First-principles data

LDA+SOC gives a (111)-oriented AuCu3-type UIr3 surface (film 6.9 angstroms in thickness) a surface energy of 2.58 J/m2.
r2SCAN+SOC predicts that a silver substitutional on copper (Ag_{Cu}) in Pd3CuGa2 (C2/c, no. 15) (1 out of 4) has a density of states within about 0.4 eV of the Fermi level of 0.255 states/eV per atom.
DFT-HSE06 gives ordered InP0.5Sb0.5 (P1, no. 1) a calculated widest gap near the Fermi level of 0.565 eV and a calculated gap between filled and empty levels of 0.565 eV.
r2SCAN+D3(BJ) predicts that TaNbWVS8 (Pmm2, no. 25) (remark: doubtful) has a spin polarisation near the Fermi level of -22.14 %.